First-principles data

We ran PBEsol on Zr$_2$Hf$_2$C$_3$N in #139 and found that its density is 9.985 g/cm³, its mean distance to the nearest neighbour is 2.304 Å, its lattice constant a is 4.609 Å, its lattice constant c is 9.231 Å, its mean distance from N to its 6 nearest neighbours is 2.307 Å and its mean distance from C to its 6 nearest neighbours is 2.305 Å.
When ordered In$_{1.5}$Al$_{0.5}$O$_3$ in #8 is calculated with HSE06@PBE, the calculated band gap is 3.1 eV.
When the (10-10) surface of CaNi2Si in P63/mmc (10.3 Å film) is calculated with PBE, the work function is 3.6 eV.
When the (110) facet of CoCuAl in #216 (7.7 Å slab) is calculated with PBEsol, the mean distance to the nearest neighbour is 2.354 Å, the distance between the film's outermost nuclei is 5.697 Å and the shortest distance between two atoms is 2.303 Å.
We ran PBE on a neutral Mo monovacancy (V$_{Mo}$) (site 3 of 3) in WMo$_3$S$_6$Se$_2$ in #156 (36-atom simulation cell, with respect to the elemental phases) (remark: doubtful: it includes the strain energy of another functional's geometry) and found that its formation energy is 5.4 eV.
We ran SevenNet-0 (machine-learned potential) on Ti3TaNi2Al6 in P2/m and found that its formation energy is -0.5 eV/atom.
We ran PBE on the (010) facet of TaW$_2$CN$_2$ in #38 (8.8 Å slab) and found that its work function is 4.6 eV.
We ran LAK on the (010) facet of AgPS$_3$ in #12 (13.5 Å slab) and found that its ionization energy is 5.7 eV.
We ran PBE on PtPd$_3$Si$_3$Ge in #9 (remark: doubtful: it includes the strain energy of another functional's geometry) and found that its energy of mixing from PtPd3Si4 and PtPd3Ge4 in the Cmc21 structure is 14.29 meV/atom.
When a (110) slab of KCl (ca. 11 Å thick) is calculated with PBE0@PBE, the electron affinity is 0.9 eV.
When a neutral Sn antisite on the Mg site (Sn$_{Mg}$) in L12 Mg$_3$Sn (32-site supercell) is calculated with LDA (remark: doubtful), the density of states within about 0.4 eV of the Fermi level is 0.402 states/eV per atom.
When the (001) facet of FeSb$_2$ in #58 (6.2 Å slab) is calculated with PBE (remark: doubtful: it includes the strain energy of another functional's geometry), the surface energy is 1.3 J/m2.